Simulation summary

Ga2AlP2As [P1], neutral Ga vacancy (site 3 of 4), 24-atom cell, from the pure elements by r2SCAN-L (remark: doubtful) => defect formation enthalpy ΔH_f 4.00 eV
TaNbC2 [P2/m], neutral niobium monovacancy (site 2 of 2), pure-element reservoirs, 24-atom supercell by DFT-PBEsol => defect formation enthalpy ΔH_f 4.86 eV
Li3SrNb4O12 [Im-3], neutral lithium monovacancy, pure-element reservoirs, 40-atom supercell by DFT-r2SCAN => defect formation enthalpy ΔH_f 2.21 eV
Mg4Ag2Cu [R-3m], neutral silver monovacancy, pure-element reservoirs, 28-atom supercell by PET-OMAD-S (machine-learned potential) => defect formation enthalpy ΔH_f 0.87 eV
vanadium(III) chloride [P-31m], neutral chlorine monovacancy, V-rich limit, 24-atom supercell by r2SCAN+D3(BJ) => defect formation enthalpy ΔH_f 0.39 eV
Mo2NiAl9 [P1], neutral Al vacancy (site 1 of 5), 36-atom cell, from the pure elements by PET-OMAD-S (machine-learned potential) => defect formation enthalpy ΔH_f 1.39 eV
Mg3TiTa3N8 [R-3m], neutral tantalum antisite on the magnesium site, pure-element reservoirs, 30-atom supercell by r2SCAN+SOC => defect formation enthalpy ΔH_f -0.35 eV
ScGaAl6N8 [Pm], neutral aluminum monovacancy (site 1 of 6), pure-element reservoirs, 32-atom supercell by DFT-HSE06 (remark: doubtful: the cell, or its vacuum, may be too small for this result) => defect formation enthalpy ΔH_f 8.64 eV